{"compound": "cleavage of HI* to H* + I* on Ir(111) with a preadsorbed F adlayer of areal density 13.6 nm⁻²", "system": "1.03 nm² cell", "method": "r2SCAN+rVV10//rev-vdW-DF2", "remark": "the same calculation in rev-vdW-DF2 missed its lab check on clean surfaces' barriers; any barrier to entering the layer is left out", "E_TS relative to the gas-phase reactant [eV]": -1.52}
{"compound": "AlH₃(N(CH₃)₃)(a) → AlH₃(a) + N(CH₃)₃(a) over Mo (110) at an O precoverage of 10.7 per nm²", "system": "1.12 nm² cell", "method": "optB88-vdW//rev-vdW-DF2", "remark": "the same calculation in rev-vdW-DF2 missed its lab check on clean surfaces' barriers; the layer has a lower arrangement that the search missed; the layer rearranges into a higher form than its reference, and a lower one may exist; only an estimate, as no saddle converged; further bonds break past the saddle", "E_TS relative to the gas-phase reactant [eV]": -1.36}